DFT results

tetragonal inverse spinel zinc germanate by HSE06 => ε<sub>∞</sub> 3.69, minimum optical phonon frequency at q = 0 112 cm-1, maximum zone-center phonon frequency with LO-TO splitting 733 cm-1
terbium calcium oxyborate (Ca<sub>4</sub>TbO(BO<sub>3</sub>)<sub>3</sub>) [Cm, #8] by r2SCAN => ε<sub>∞</sub> 3.03, minimum optical phonon frequency at q = 0 48 cm-1, maximum zone-center phonon frequency with LO-TO splitting 1367 cm-1
barium tetragermanate-type BaSi<sub>4</sub>O<sub>9</sub> [P321, #150] by r2SCAN => ε<sub>∞</sub> 2.86, minimum optical phonon frequency at q = 0 58 cm-1, maximum zone-center phonon frequency with LO-TO splitting 1105 cm-1
Be15FeO16 [Cm] by HSE06, on the structure from r²SCAN => ε<sub>∞</sub> 3.06
Na3Sr2TaO6 [C2/m] by r2SCAN => ε<sub>∞</sub> 3.28, minimum optical phonon frequency at q = 0 87 cm-1, maximum zone-center phonon frequency with LO-TO splitting 661 cm-1
barium uranate (BaUO<sub>4</sub>) [Pbcm, #57] by r2SCAN => ε<sub>∞</sub> 4.39, minimum optical phonon frequency at q = 0 56 cm-1, maximum zone-center phonon frequency with LO-TO splitting 812 cm-1
AgCd2InS4 [Pmn21] by r2SCAN => ε<sub>∞</sub> 5.84, minimum optical phonon frequency at q = 0 34 cm-1, maximum zone-center phonon frequency with LO-TO splitting 335 cm-1
CaAl4O7 [C2/c] by r2SCAN => ε<sub>∞</sub> 2.68, minimum optical phonon frequency at q = 0 108 cm-1, maximum zone-center phonon frequency with LO-TO splitting 1007 cm-1
orthorhombic CaVO3 [Pnma] by HSE06, on the structure from r²SCAN+U => ε<sub>∞</sub> 6.01
olivine cadmium orthogermanate by HSEsol => ε<sub>∞</sub> 3.61, minimum optical phonon frequency at q = 0 35 cm-1, maximum zone-center phonon frequency with LO-TO splitting 827 cm-1
SrNi<sub>2</sub>(AsO<sub>4</sub>)<sub>2</sub> [R-3, #148] by HSE06, on the structure from r²SCAN+U => ε<sub>∞</sub> 3.39
β-gallium(III) selenide by r2SCAN => ε<sub>∞</sub> 6.94, minimum optical phonon frequency at q = 0 55 cm-1, maximum zone-center phonon frequency with LO-TO splitting 298 cm-1; vs experimental value: Ga2Se3 (phase not stated): electronic permittivity 8.9
thortveitite-type cadmium pyrovanadate by HSE06 => ε<sub>∞</sub> 3.88, minimum optical phonon frequency at q = 0 78 cm-1, maximum zone-center phonon frequency with LO-TO splitting 1015 cm-1
nickel tellurite (NiTeO<sub>3</sub>) [Pnma, #62] by HSE06, on the structure from r²SCAN+U => ε<sub>∞</sub> 5.04
lanthanum bismuth oxide La<sub>2</sub>Bi<sub>4</sub>O<sub>9</sub> [P2<sub>1</sub>/c, #14] by r2SCAN => ε<sub>∞</sub> 4.92, minimum optical phonon frequency at q = 0 12 cm-1, maximum zone-center phonon frequency with LO-TO splitting 609 cm-1, mean infrared-active phonon frequency 62 cm-1
strontium niobium oxide SrNb<sub>2</sub>O<sub>4</sub> [Pbcm, #57] by HSE06 => ε<sub>∞</sub> 7.60, minimum optical phonon frequency at q = 0 44 cm-1, maximum zone-center phonon frequency with LO-TO splitting 722 cm-1